Q: What does WC give for FeS (space group Pnma)?
A: The N(E) within ~0.2 eV of EF is 0.648 states/eV per atom.